hybrid DFT (HSE06) gives interstitial H atom in the vicinity of the a-La2O3/a-SiO2 interface (1.8 Å from interface 2 in a-La2O3, bonded to 1 O for q = +1 and to 3 La for q = -1) (remark: one site in one model; the H stays a proton, with its electrons on the stack's own atoms; this method missed its lab check) an isotropic hyperfine coupling constant A_iso of the 139La nucleus with the most spin density, charge state 0 of 417.5 MHz.